Relaxed structures from a DFT study of the reaction La-O-H* + ZnEt2 → La-O-ZnEt* + C2H6 (next cycle's ligand exchange; following O-H* + LaCp3 → O-La(C5H5)2* + CpH and then O-La(C5H5)2* + H2O → O-La(C5H5)(OH)* + CpH and then O-La(C5H5)(OH)* + H2O → O-La(OH)2* + CpH; the grafted La is bonded to two O and two OH of the surface) on α-cristobalite SiO2(101) with 4.9 single silanols per nm²

They can include metastable forms, forms that only their symmetry keeps from distorting, and reference structures, such as a clean host or a free molecule. Many lattices were held, and may come from another functional. Learned potentials proposed many of the starting structures, and made any amorphous part.

A slab (4 C, 27 H, 1 La, 66 O, 32 Si and 1 Zn atoms), relaxed in r2SCAN+rVV10 with the first 40 atoms held:
131
Lattice="12.8567 0 0 -2.0524 12.6918 0 0 0 27.5" pbc="T T F"
H 7.08 2.814 6
H 3.353 5.987 6
H -0.375 9.16 6
H 8.755 12.333 6
H 1.73 0.184 6.474
H 10.859 3.357 6.474
H 7.132 6.53 6.474
H 3.405 9.703 6.474
O 5.86 1.102 7.332
O 2.133 4.275 7.332
O 11.262 7.448 7.332
O 7.535 10.621 7.332
Si 6.589 2.542 7.355
Si 2.862 5.715 7.355
Si -0.866 8.888 7.355
Si 8.264 12.061 7.355
Si 2.254 0.294 7.843
O 9.266 0.518 7.774
Si 11.383 3.467 7.843
O 5.539 3.691 7.774
Si 7.656 6.64 7.843
O 1.812 6.864 7.774
Si 3.929 9.813 7.843
O 10.942 10.037 7.774
O 0 2.816 7.898
O 9.129 5.989 7.898
O 5.402 9.162 7.898
O 1.675 12.335 7.898
Si 5.232 0.017 8.345
O 2.383 1.84 8.29
Si 1.505 3.19 8.345
O 11.512 5.013 8.29
Si 10.634 6.363 8.345
O 7.785 8.186 8.29
Si 6.907 9.536 8.345
O 4.058 11.358 8.29
O 7.806 2.577 8.414
O 4.078 5.75 8.414
O 0.351 8.923 8.414
O 9.48 12.096 8.414
Si 9.109 1.722 8.849
O 10.409 2.677 8.867
Si 5.38 4.896 8.852
O 6.681 5.852 8.864
Si 1.649 8.062 8.854
O 2.952 9.021 8.865
Si 10.777 11.236 8.853
O -0.774 12.189 8.867
O 5.266 0.624 9.846
O 1.528 3.803 9.84
O 10.658 7.012 9.82
O 6.907 10.193 9.824
O 1.457 7.452 10.336
O 10.536 10.659 10.342
O 8.929 1.148 10.352
O 5.209 4.328 10.351
O 9.181 5.354 11.221
O 5.435 8.538 11.228
Si 4.52 0.431 11.261
O 0.055 2.151 11.262
Si 0.863 3.561 11.29
Si 9.979 6.764 11.255
Si 6.243 9.936 11.266
O 1.674 11.721 11.278
O 3.583 1.698 11.57
O -0.155 4.78 11.607
O 8.957 7.971 11.587
O 5.222 11.144 11.641
Si 9.397 1.386 11.884
Si 5.66 4.567 11.889
Si 1.923 7.698 11.87
Si 11.046 10.839 11.87
O -0.355 10.187 12.047
O 3.394 7.083 12.134
O 10.845 0.747 12.181
O 7.127 3.942 12.168
O 5.801 6.138 12.247
O 2.044 9.268 12.189
O 9.512 2.949 12.257
O -1.687 12.404 12.261
Si 12.409 1.1 12.396
O 1.989 3.563 12.449
Si 8.677 4.327 12.375
O 11.133 6.769 12.388
Si 4.931 7.492 12.371
O 7.403 9.951 12.393
Si 1.173 10.622 12.399
O 5.666 0.421 12.457
Si -0.392 5.915 12.74
Si 8.724 9.079 12.746
Si 5.006 12.302 12.732
O 8.291 0.638 12.814
Si 3.36 2.756 12.813
O 4.59 3.823 12.828
O 0.87 6.921 12.828
O 9.992 10.077 12.843
O 8.929 5.02 13.832
O 5.144 8.195 13.827
O -0.21 1.754 13.87
O 1.372 11.201 13.861
H 9.846 4.99 14.146
H 0.701 1.726 14.195
O 3.264 1.98 14.195
O -0.755 5.211 14.167
H 6.045 8.159 14.179
O 8.375 8.343 14.157
O 4.697 11.704 14.234
H 8.699 7.441 14.275
H -0.317 4.378 14.372
H 4.85 10.765 14.412
La 4.372 0.165 15.023
H 3.317 9.602 16.068
H 0.05 11.145 16.095
O 0.385 11.99 16.416
H 4.478 8.477 16.745
H 4.879 10.187 16.655
C 4.062 9.484 16.867
H 4.37 12.408 17.028
O 3.446 12.68 17.013
H 0.448 11.954 17.396
H 2.922 1.503 17.7
C 3.466 9.721 18.259
H 2.766 8.908 18.493
Zn 2.516 11.423 18.48
C 3.219 1.399 18.753
H 4.223 1.82 18.833
H 4.258 9.636 19.015
H 0.097 12.257 19.227
C 1.133 12.636 19.232
H 2.539 2.045 19.322
H 1.385 12.605 20.302

A slab (4 C, 27 H, 1 La, 66 O, 32 Si and 1 Zn atoms), relaxed in r2SCAN+rVV10 with the first 40 atoms held:
131
Lattice="12.8567 0 0 -2.0524 12.6918 0 0 0 27.5" pbc="T T F"
H 7.08 2.814 6
H 3.353 5.987 6
H -0.375 9.16 6
H 8.755 12.333 6
H 1.73 0.184 6.474
H 10.859 3.357 6.474
H 7.132 6.53 6.474
H 3.405 9.703 6.474
O 5.86 1.102 7.332
O 2.133 4.275 7.332
O 11.262 7.448 7.332
O 7.535 10.621 7.332
Si 6.589 2.542 7.355
Si 2.862 5.715 7.355
Si -0.866 8.888 7.355
Si 8.264 12.061 7.355
Si 2.254 0.294 7.843
O 9.266 0.518 7.774
Si 11.383 3.467 7.843
O 5.539 3.691 7.774
Si 7.656 6.64 7.843
O 1.812 6.864 7.774
Si 3.929 9.813 7.843
O 10.942 10.037 7.774
O 0 2.816 7.898
O 9.129 5.989 7.898
O 5.402 9.162 7.898
O 1.675 12.335 7.898
Si 5.232 0.017 8.345
O 2.383 1.84 8.29
Si 1.505 3.19 8.345
O 11.512 5.013 8.29
Si 10.634 6.363 8.345
O 7.785 8.186 8.29
Si 6.907 9.536 8.345
O 4.058 11.358 8.29
O 7.806 2.577 8.414
O 4.078 5.75 8.414
O 0.351 8.923 8.414
O 9.48 12.096 8.414
Si 9.109 1.721 8.85
O 10.406 2.68 8.866
Si 5.381 4.895 8.854
O 6.68 5.853 8.863
Si 1.65 8.066 8.854
O 2.955 9.02 8.864
Si 10.778 11.235 8.854
O -0.776 12.192 8.865
O 5.268 0.629 9.839
O 1.509 3.825 9.828
O 10.641 7.003 9.825
O 6.908 10.191 9.822
O 8.94 1.138 10.349
O 1.457 7.488 10.349
O 10.556 10.643 10.339
O 5.217 4.333 10.359
Si 4.504 0.441 11.244
O -0.001 2.2 11.248
O 9.111 5.392 11.24
O 5.416 8.554 11.234
Si 0.821 3.601 11.269
Si 9.942 6.787 11.257
Si 6.224 9.957 11.257
O 1.644 11.74 11.265
O 3.572 1.723 11.518
O -0.177 4.835 11.585
O 8.941 8.014 11.575
O 5.206 11.174 11.599
Si 9.382 1.395 11.886
Si 5.624 4.573 11.909
Si 1.897 7.75 11.888
Si 11.04 10.866 11.872
O -0.364 10.228 12.111
O 10.831 0.784 12.226
O 9.474 2.968 12.224
O 7.086 3.955 12.244
O 3.363 7.125 12.171
O 2.023 9.314 12.231
O -1.703 12.442 12.202
O 5.751 6.146 12.266
O 5.647 0.427 12.436
Si 12.401 1.134 12.391
O 1.957 3.595 12.415
Si 8.647 4.343 12.39
O 11.087 6.782 12.399
Si 4.907 7.518 12.383
O 7.372 9.979 12.394
Si 1.165 10.684 12.438
Si -0.42 5.952 12.736
Si 8.703 9.119 12.738
Si 4.988 12.311 12.721
O 8.27 0.65 12.807
Si 3.305 2.753 12.769
O 4.544 3.815 12.829
O 0.831 6.969 12.828
O 9.965 10.121 12.836
O 5.142 8.23 13.837
O -0.144 1.764 13.86
O 8.927 4.999 13.857
O 1.408 11.321 13.87
H 0.794 1.763 14.108
O 3.131 1.931 14.119
O 8.342 8.381 14.147
H 9.849 4.976 14.156
O -0.768 5.238 14.161
H 6.059 8.217 14.154
H 4.749 10.648 14.208
O 4.7 11.615 14.187
H 8.732 7.514 14.313
H 6.684 2.481 14.406
H -0.247 4.47 14.418
H 2.784 5.601 14.479
La 4.489 0.325 14.978
O 6.259 1.886 15.031
H 2.154 4.205 15.355
H 4.667 4.242 15.444
C 2.7 5.147 15.47
C 4.071 4.9 16.085
H 2.095 5.816 16.089
H 4.628 5.833 16.21
H 8.673 4.372 16.706
H 7.228 5.364 16.68
Zn 6.244 2.413 16.897
H 3.99 4.431 17.072
O 4.902 0.96 17.214
C 7.882 4.783 17.338
H 8.353 5.488 18.033
H 4.658 0.866 18.137
C 7.114 3.681 18.073
H 7.792 3.127 18.735
H 6.352 4.121 18.728

A slab (4 C, 27 H, 1 La, 66 O, 32 Si and 1 Zn atoms), relaxed in r2SCAN+rVV10 with the first 40 atoms held:
131
Lattice="12.8567 0 0 -2.0524 12.6918 0 0 0 27.5" pbc="T T F"
H 7.08 2.814 6
H 3.353 5.987 6
H -0.375 9.16 6
H 8.755 12.333 6
H 1.73 0.184 6.474
H 10.859 3.357 6.474
H 7.132 6.53 6.474
H 3.405 9.703 6.474
O 5.86 1.102 7.332
O 2.133 4.275 7.332
O 11.262 7.448 7.332
O 7.535 10.621 7.332
Si 6.589 2.542 7.355
Si 2.862 5.715 7.355
Si -0.866 8.888 7.355
Si 8.264 12.061 7.355
Si 2.254 0.294 7.843
O 9.266 0.518 7.774
Si 11.383 3.467 7.843
O 5.539 3.691 7.774
Si 7.656 6.64 7.843
O 1.812 6.864 7.774
Si 3.929 9.813 7.843
O 10.942 10.037 7.774
O 0 2.816 7.898
O 9.129 5.989 7.898
O 5.402 9.162 7.898
O 1.675 12.335 7.898
Si 5.232 0.017 8.345
O 2.383 1.84 8.29
Si 1.505 3.19 8.345
O 11.512 5.013 8.29
Si 10.634 6.363 8.345
O 7.785 8.186 8.29
Si 6.907 9.536 8.345
O 4.058 11.358 8.29
O 7.806 2.577 8.414
O 4.078 5.75 8.414
O 0.351 8.923 8.414
O 9.48 12.096 8.414
Si 9.11 1.722 8.849
Si 5.379 4.893 8.849
Si 10.779 11.238 8.849
O 10.407 2.68 8.864
O 6.677 5.853 8.863
Si 1.647 8.065 8.852
O 2.954 9.018 8.867
O -0.772 12.19 8.865
O 5.285 0.624 9.841
O 1.538 3.83 9.823
O 10.642 7.008 9.823
O 6.898 10.154 9.843
O 8.948 1.142 10.35
O 5.205 4.295 10.335
O 1.415 7.492 10.342
O 10.559 10.653 10.334
O 0.052 2.171 11.212
O 9.139 5.389 11.242
Si 4.558 0.432 11.264
Si 0.859 3.578 11.262
Si 9.969 6.783 11.268
O 5.409 8.573 11.338
Si 6.271 9.939 11.314
O 1.736 11.699 11.276
O 3.58 1.675 11.536
O -0.16 4.792 11.579
O 8.975 8.006 11.613
O 5.276 11.176 11.67
Si 9.428 1.406 11.875
Si 5.646 4.527 11.875
Si 1.908 7.674 11.872
Si 11.07 10.872 11.854
O 3.373 7.023 12.048
O -0.327 10.209 12.043
O 10.877 0.773 12.181
O 9.533 2.978 12.214
O 7.114 3.901 12.161
O 5.78 6.103 12.213
O -1.637 12.441 12.201
O 2.048 9.238 12.271
O 5.701 0.44 12.447
Si 12.444 1.125 12.367
O 1.988 3.566 12.415
Si 8.657 4.327 12.369
O 11.133 6.757 12.388
Si 4.896 7.445 12.38
O 7.435 9.941 12.43
Si 1.202 10.613 12.363
Si -0.403 5.895 12.74
O 8.326 0.683 12.82
Si 3.335 2.724 12.779
O 4.572 3.786 12.813
O 0.863 6.902 12.837
Si 8.785 9.11 12.793
O 10.021 10.149 12.839
Si 5.046 12.34 12.753
O -0.128 1.782 13.832
O 1.407 11.328 13.799
O 8.84 4.97 13.855
O 5.077 8.076 13.869
H 0.797 1.748 14.124
O 3.187 1.926 14.142
H 9.749 5.04 14.184
O -0.748 5.162 14.153
O 8.68 8.42 14.249
H -0.367 4.289 14.307
H 8.342 7.52 14.307
O 4.75 11.742 14.255
H 6.957 2.538 14.445
H 4.897 10.804 14.425
H 5.128 7.431 14.592
H 5.895 5.389 14.71
H 1.506 10.933 14.738
O 6.358 2.122 15.072
La 4.698 0.531 15.173
C 5.591 5.357 15.763
H 4.626 5.883 15.839
Zn 5.266 3.46 16.179
O 2.039 11.27 16.184
H 6.816 7.102 16.358
H 7.62 5.548 16.538
H 2.525 1.248 16.599
C 6.652 6.049 16.629
H 1.908 10.645 16.898
H 2.302 2.839 17.259
C 2.848 1.906 17.419
C 4.359 2.169 17.468
H 4.898 1.23 17.708
H 6.383 6.039 17.689
H 2.471 1.442 18.336
H 4.556 2.763 18.372

A slab (4 C, 27 H, 1 La, 66 O, 32 Si and 1 Zn atoms), relaxed in r2SCAN+rVV10 with the first 40 atoms held:
131
Lattice="12.8567 0 0 -2.0524 12.6918 0 0 0 27.5" pbc="T T F"
H 7.08 2.814 6
H 3.353 5.987 6
H -0.375 9.16 6
H 8.755 12.333 6
H 1.73 0.184 6.474
H 10.859 3.357 6.474
H 7.132 6.53 6.474
H 3.405 9.703 6.474
O 5.86 1.102 7.332
O 2.133 4.275 7.332
O 11.262 7.448 7.332
O 7.535 10.621 7.332
Si 6.589 2.542 7.355
Si 2.862 5.715 7.355
Si -0.866 8.888 7.355
Si 8.264 12.061 7.355
Si 2.254 0.294 7.843
O 9.266 0.518 7.774
Si 11.383 3.467 7.843
O 5.539 3.691 7.774
Si 7.656 6.64 7.843
O 1.812 6.864 7.774
Si 3.929 9.813 7.843
O 10.942 10.037 7.774
O 0 2.816 7.898
O 9.129 5.989 7.898
O 5.402 9.162 7.898
O 1.675 12.335 7.898
Si 5.232 0.017 8.345
O 2.383 1.84 8.29
Si 1.505 3.19 8.345
O 11.512 5.013 8.29
Si 10.634 6.363 8.345
O 7.785 8.186 8.29
Si 6.907 9.536 8.345
O 4.058 11.358 8.29
O 7.806 2.577 8.414
O 4.078 5.75 8.414
O 0.351 8.923 8.414
O 9.48 12.096 8.414
Si 9.109 1.721 8.849
Si 10.778 11.237 8.849
O 10.407 2.678 8.864
Si 5.379 4.894 8.857
O 6.68 5.851 8.862
Si 1.646 8.064 8.85
O 2.953 9.017 8.867
O -0.773 12.19 8.865
O 5.289 0.619 9.842
O 1.539 3.824 9.827
O 10.647 7.01 9.822
O 6.913 10.163 9.837
O 8.94 1.138 10.347
O 1.403 7.488 10.338
O 10.556 10.651 10.334
O 5.202 4.341 10.362
O 0.054 2.16 11.213
O 9.161 5.369 11.23
Si 4.557 0.424 11.261
Si 0.863 3.566 11.266
Si 9.975 6.772 11.265
O 5.43 8.541 11.279
Si 6.273 9.923 11.296
O 1.72 11.698 11.269
O 3.592 1.678 11.526
O -0.156 4.78 11.584
O 8.97 7.984 11.613
O 5.264 11.149 11.647
Si 9.416 1.388 11.875
Si 5.639 4.549 11.91
Si 1.899 7.672 11.866
Si 11.059 10.862 11.858
O 3.368 7.027 12.032
O -0.337 10.203 12.05
O 10.87 0.764 12.175
O 9.512 2.957 12.229
O 7.114 3.934 12.17
O -1.649 12.43 12.213
O 5.757 6.117 12.309
O 2.038 9.236 12.262
O 5.698 0.412 12.447
Si 12.436 1.117 12.367
O 1.991 3.553 12.419
Si 8.665 4.326 12.371
O 11.141 6.755 12.385
Si 4.883 7.474 12.367
O 7.426 9.922 12.423
Si 1.192 10.611 12.358
Si -0.4 5.888 12.74
Si 5.04 12.302 12.745
O 8.319 0.648 12.817
Si 3.338 2.71 12.782
O 4.573 3.778 12.834
O 0.868 6.893 12.84
Si 8.773 9.089 12.791
O 10.008 10.131 12.836
O -0.144 1.782 13.83
O 8.886 4.981 13.845
O 5.02 8.238 13.8
O 1.412 11.323 13.793
H 0.777 1.735 14.131
O 3.188 1.888 14.13
H 9.801 5.037 14.159
O -0.75 5.157 14.153
O 8.655 8.395 14.244
O 4.752 11.67 14.234
H -0.377 4.28 14.305
H 8.382 7.472 14.291
H 4.84 10.713 14.342
H 7.211 2.302 14.547
H 4.994 7.711 14.609
H 1.481 10.934 14.734
H 6.394 5.406 14.915
O 6.48 1.979 15.081
La 4.717 0.512 15.155
H 4.193 6.266 15.85
C 6.135 5.256 15.971
Zn 5.542 3.404 16.207
O 2.002 11.284 16.186
C 5.126 6.313 16.428
H 5.522 7.341 16.368
H 7.079 5.388 16.515
H 3.346 1.981 16.846
H 1.872 10.672 16.911
C 4.3 2.254 17.334
H 4.831 6.179 17.473
H 4.747 1.305 17.694
H 3.413 3.993 18.301
C 3.939 3.076 18.581
H 4.834 3.379 19.132
H 3.295 2.528 19.278

A slab (4 C, 27 H, 1 La, 66 O, 32 Si and 1 Zn atoms), relaxed in r2SCAN+rVV10 with the first 40 atoms held:
131
Lattice="12.8567 0 0 -2.0524 12.6918 0 0 0 27.5" pbc="T T F"
H 7.08 2.814 6
H 3.353 5.987 6
H -0.375 9.16 6
H 8.755 12.333 6
H 1.73 0.184 6.474
H 10.859 3.357 6.474
H 7.132 6.53 6.474
H 3.405 9.703 6.474
O 5.86 1.102 7.332
O 2.133 4.275 7.332
O 11.262 7.448 7.332
O 7.535 10.621 7.332
Si 6.589 2.542 7.355
Si 2.862 5.715 7.355
Si -0.866 8.888 7.355
Si 8.264 12.061 7.355
Si 2.254 0.294 7.843
O 9.266 0.518 7.774
Si 11.383 3.467 7.843
O 5.539 3.691 7.774
Si 7.656 6.64 7.843
O 1.812 6.864 7.774
Si 3.929 9.813 7.843
O 10.942 10.037 7.774
O 0 2.816 7.898
O 9.129 5.989 7.898
O 5.402 9.162 7.898
O 1.675 12.335 7.898
Si 5.232 0.017 8.345
O 2.383 1.84 8.29
Si 1.505 3.19 8.345
O 11.512 5.013 8.29
Si 10.634 6.363 8.345
O 7.785 8.186 8.29
Si 6.907 9.536 8.345
O 4.058 11.358 8.29
O 7.806 2.577 8.414
O 4.078 5.75 8.414
O 0.351 8.923 8.414
O 9.48 12.096 8.414
Si 9.111 1.721 8.85
O 10.407 2.681 8.864
Si 5.38 4.895 8.855
O 6.681 5.852 8.862
Si 1.65 8.065 8.854
O 2.954 9.02 8.864
Si 10.777 11.236 8.852
O -0.776 12.192 8.866
O 5.257 0.631 9.84
O 1.512 3.813 9.834
O 10.642 7.005 9.824
O 6.915 10.195 9.818
O 1.452 7.487 10.348
O 10.544 10.646 10.337
O 8.955 1.141 10.351
O 5.212 4.337 10.36
Si 4.487 0.434 11.242
O 9.128 5.386 11.243
O 5.421 8.55 11.215
Si 6.222 9.955 11.248
O 1.618 11.735 11.238
O 0.009 2.191 11.27
Si 0.831 3.592 11.278
Si 9.948 6.785 11.257
O 3.565 1.718 11.537
O -0.171 4.827 11.584
O 8.942 8.008 11.575
O 5.199 11.169 11.58
Si 9.382 1.393 11.894
Si 5.627 4.577 11.908
Si 1.897 7.746 11.887
Si 11.027 10.856 11.869
O -0.379 10.211 12.103
O 10.831 0.782 12.245
O 9.476 2.965 12.239
O 7.092 3.96 12.225
O 3.367 7.131 12.161
O 2.017 9.313 12.229
O -1.708 12.428 12.22
O 5.756 6.152 12.264
O 5.619 0.385 12.44
Si 12.402 1.125 12.409
O 1.962 3.593 12.431
Si 8.649 4.342 12.393
O 11.099 6.787 12.394
Si 4.91 7.523 12.372
O 7.368 9.977 12.388
Si 1.15 10.679 12.411
Si -0.416 5.945 12.733
Si 8.694 9.112 12.736
Si 4.976 12.299 12.707
O 8.252 0.644 12.785
Si 3.318 2.758 12.788
O 4.55 3.824 12.833
O 0.837 6.962 12.831
O 9.957 10.114 12.84
O 5.143 8.254 13.818
O 1.372 11.33 13.843
O -0.124 1.742 13.884
O 8.921 5.007 13.858
H 0.825 1.789 14.092
O 3.152 1.948 14.146
H 6.054 8.228 14.148
O 8.332 8.373 14.144
H 9.839 4.968 14.167
O -0.766 5.222 14.154
H 4.777 10.613 14.194
O 4.723 11.582 14.17
H 8.704 7.496 14.298
H -0.306 4.402 14.365
H 6.761 2.348 14.473
La 4.489 0.325 15.025
O 6.306 1.687 15.004
H 9.661 0.169 15.136
H 0.151 11.555 15.302
H 9.407 1.868 15.434
C 9.359 0.88 15.917
O 0.217 12.088 16.122
H 3.047 10.664 16.152
Zn 7.466 0.53 16.272
H -0.666 12.419 16.318
H 11.383 1.041 16.74
H 4.5 10.24 17.008
C 10.358 0.823 17.073
C 3.594 10.845 17.094
C 3.957 12.313 17.371
H 8.321 12.527 17.546
H 5.091 0.204 17.594
H 10.118 1.546 17.858
H 2.97 10.403 17.877
H 4.458 12.339 18.348

A slab (4 C, 27 H, 1 La, 66 O, 32 Si and 1 Zn atoms), relaxed in r2SCAN+rVV10 with the first 40 atoms held:
131
Lattice="12.8567 0 0 -2.0524 12.6918 0 0 0 27.5" pbc="T T F"
H 7.08 2.814 6
H 3.353 5.987 6
H -0.375 9.16 6
H 8.755 12.333 6
H 1.73 0.184 6.474
H 10.859 3.357 6.474
H 7.132 6.53 6.474
H 3.405 9.703 6.474
O 5.86 1.102 7.332
O 2.133 4.275 7.332
O 11.262 7.448 7.332
O 7.535 10.621 7.332
Si 6.589 2.542 7.355
Si 2.862 5.715 7.355
Si -0.866 8.888 7.355
Si 8.264 12.061 7.355
Si 2.254 0.294 7.843
O 9.266 0.518 7.774
Si 11.383 3.467 7.843
O 5.539 3.691 7.774
Si 7.656 6.64 7.843
O 1.812 6.864 7.774
Si 3.929 9.813 7.843
O 10.942 10.037 7.774
O 0 2.816 7.898
O 9.129 5.989 7.898
O 5.402 9.162 7.898
O 1.675 12.335 7.898
Si 5.232 0.017 8.345
O 2.383 1.84 8.29
Si 1.505 3.19 8.345
O 11.512 5.013 8.29
Si 10.634 6.363 8.345
O 7.785 8.186 8.29
Si 6.907 9.536 8.345
O 4.058 11.358 8.29
O 7.806 2.577 8.414
O 4.078 5.75 8.414
O 0.351 8.923 8.414
O 9.48 12.096 8.414
Si 9.11 1.722 8.849
Si 5.379 4.893 8.85
Si 10.779 11.238 8.849
O 10.408 2.679 8.865
O 6.678 5.852 8.864
Si 1.647 8.065 8.852
O 2.953 9.018 8.867
O -0.772 12.19 8.866
O 5.282 0.625 9.842
O 1.536 3.828 9.825
O 10.643 7.011 9.822
O 6.901 10.156 9.842
O 5.2 4.297 10.337
O 1.413 7.493 10.343
O 10.558 10.655 10.335
O 8.944 1.144 10.35
O 0.045 2.17 11.214
O 9.137 5.388 11.232
Si 4.552 0.43 11.263
Si 0.854 3.576 11.262
Si 9.966 6.783 11.265
O 5.402 8.574 11.324
Si 6.268 9.938 11.309
O 1.73 11.696 11.268
O 3.575 1.672 11.542
O -0.165 4.79 11.578
O 8.969 8.002 11.611
O 5.276 11.178 11.663
Si 9.42 1.409 11.876
Si 5.638 4.53 11.877
Si 1.902 7.676 11.875
Si 11.061 10.873 11.858
O 3.368 7.029 12.054
O -0.336 10.213 12.052
O 10.868 0.775 12.184
O 9.526 2.98 12.219
O 7.109 3.909 12.161
O 5.772 6.107 12.213
O -1.648 12.442 12.209
O 2.036 9.24 12.275
O 5.693 0.432 12.449
Si 12.435 1.127 12.37
O 1.981 3.565 12.417
Si 8.652 4.332 12.364
O 11.127 6.756 12.388
Si 4.893 7.452 12.376
O 7.427 9.936 12.43
Si 1.194 10.617 12.362
Si -0.408 5.894 12.739
O 8.315 0.687 12.822
Si 3.327 2.724 12.783
O 4.565 3.788 12.816
O 0.858 6.9 12.839
Si 8.777 9.104 12.792
O 10.01 10.147 12.839
Si 5.042 12.337 12.751
O -0.142 1.79 13.833
O 8.845 4.983 13.846
O 1.412 11.344 13.789
O 5.085 8.094 13.859
H 0.78 1.75 14.131
O 3.177 1.931 14.148
H 9.756 5.052 14.167
O -0.754 5.159 14.151
O 8.67 8.41 14.246
H -0.383 4.279 14.295
H 8.372 7.496 14.302
O 4.75 11.731 14.251
H 4.92 10.795 14.415
H 7.029 2.508 14.481
H 5.186 7.454 14.581
H 6.022 5.462 14.691
H 1.437 10.978 14.744
O 6.367 2.129 15.066
La 4.704 0.544 15.161
C 5.702 5.408 15.739
H 4.754 5.963 15.825
Zn 5.283 3.523 16.116
O 1.902 11.35 16.201
H 6.971 7.093 16.405
H 7.729 5.51 16.534
C 6.776 6.036 16.637
H 1.745 10.754 16.934
H 3.374 1.762 17.039
C 4.292 2.275 17.381
H 5.724 0.566 17.608
H 6.498 5.995 17.694
H 3.873 3.014 18.076
C 5.181 1.325 18.198
H 5.973 1.883 18.704
H 4.627 0.762 18.957

A slab (2 C, 21 H, 1 La, 66 O, 32 Si and 1 Zn atoms), relaxed in r2SCAN+rVV10 with the first 40 atoms held:
123
Lattice="12.8567 0 0 -2.0524 12.6918 0 0 0 27.5" pbc="T T F"
H 7.08 2.814 6
H 3.353 5.987 6
H -0.375 9.16 6
H 8.755 12.333 6
H 1.73 0.184 6.474
H 10.859 3.357 6.474
H 7.132 6.53 6.474
H 3.405 9.703 6.474
O 5.86 1.102 7.332
O 2.133 4.275 7.332
O 11.262 7.448 7.332
O 7.535 10.621 7.332
Si 6.589 2.542 7.355
Si 2.862 5.715 7.355
Si -0.866 8.888 7.355
Si 8.264 12.061 7.355
Si 2.254 0.294 7.843
O 9.266 0.518 7.774
Si 11.383 3.467 7.843
O 5.539 3.691 7.774
Si 7.656 6.64 7.843
O 1.812 6.864 7.774
Si 3.929 9.813 7.843
O 10.942 10.037 7.774
O 0 2.816 7.898
O 9.129 5.989 7.898
O 5.402 9.162 7.898
O 1.675 12.335 7.898
Si 5.232 0.017 8.345
O 2.383 1.84 8.29
Si 1.505 3.19 8.345
O 11.512 5.013 8.29
Si 10.634 6.363 8.345
O 7.785 8.186 8.29
Si 6.907 9.536 8.345
O 4.058 11.358 8.29
O 7.806 2.577 8.414
O 4.078 5.75 8.414
O 0.351 8.923 8.414
O 9.48 12.096 8.414
Si 1.649 8.063 8.849
Si 10.776 11.238 8.848
Si 9.108 1.721 8.852
O 10.409 2.678 8.863
Si 5.38 4.893 8.852
O 6.679 5.852 8.862
O 2.949 9.023 8.87
O -0.769 12.185 8.87
O 5.278 0.612 9.835
O 1.555 3.816 9.835
O 10.673 7.019 9.816
O 6.863 10.188 9.833
O 5.21 4.309 10.343
O 1.433 7.472 10.337
O 10.544 10.66 10.339
O 8.942 1.147 10.351
O 0.116 2.145 11.242
O 9.188 5.371 11.21
Si 4.6 0.506 11.281
Si 0.909 3.56 11.29
Si 9.995 6.773 11.253
O 5.434 8.593 11.333
Si 6.242 9.997 11.317
O 1.745 11.787 11.436
O 3.612 1.754 11.483
O -0.119 4.771 11.608
O 8.989 7.986 11.588
O 5.262 11.215 11.738
Si 9.433 1.397 11.877
Si 5.683 4.562 11.873
Si 1.934 7.666 11.862
Si 11.052 10.85 11.861
O -0.331 10.199 12.02
O 10.896 0.764 12.136
O 7.151 3.934 12.139
O 3.4 7.043 12.073
O 9.568 2.973 12.213
O 5.82 6.139 12.192
O 2.052 9.244 12.224
O -1.644 12.407 12.255
O 5.759 0.568 12.415
Si 12.449 1.107 12.376
Si 8.698 4.324 12.353
O 11.157 6.758 12.38
Si 4.926 7.472 12.392
O 7.456 9.981 12.388
Si 1.191 10.593 12.353
O 2.024 3.559 12.462
Si -0.378 5.898 12.74
O 8.371 0.683 12.848
Si 3.404 2.741 12.782
O 4.622 3.824 12.835
O 0.881 6.916 12.838
Si 8.752 9.09 12.752
O 10.037 10.077 12.851
Si 5.046 12.368 12.873
O 8.928 5.007 13.82
O -0.164 1.765 13.85
O 5.004 8.023 13.911
O 1.328 11.131 13.921
O 3.35 1.868 14.109
H 9.842 4.985 14.142
H 0.753 1.735 14.161
O -0.732 5.189 14.166
H 8.652 7.414 14.232
H 5.854 8.332 14.245
O 8.441 8.353 14.167
H -0.348 4.319 14.327
O 4.64 11.937 14.339
H 1.117 10.46 14.582
La 4.822 0.363 15.059
O 5.642 1.494 16.969
O 1.853 12.111 17.017
H 6.251 2.198 17.201
H 1.208 11.505 17.388
Zn 4.792 0.532 18.412
C 4.635 0.424 20.337
H 1.792 11.08 20.463
H 0.547 12.324 20.455
H 5.623 0.187 20.747
H 4.386 1.419 20.723
C 1.553 12.088 20.814
H 1.498 12.041 21.908
